Computed values

LDA run on Cu3Ru3NbIr (space group P3m1) finished: theoretical band gap = 0.00 eV
r2SCAN run on Mg2Cd2Se3Te (space group R3m, rhombohedral), As_Te defect, 1 in 4 (remark: doubtful: the moment doesn't fit the electron count, so bands are partly filled on this k-mesh) finished: net spin moment of the cell = 0.556 μB, largest spin moment on one atom = 0.174 μB
MACE-MPA-0 (machine-learned potential) run on Ni-Cu-Ag compound Ni8CuAg5 (space group Amm2, orthorhombic) finished: volume = 13.5 Å³/atom
HSE06 run on MoSi7C8 (space group P3m1, trigonal), B_C defect (site 2 of 8), 12.5% B finished: density of states within about 0.4 eV of the Fermi level = 0.110 states/eV per atom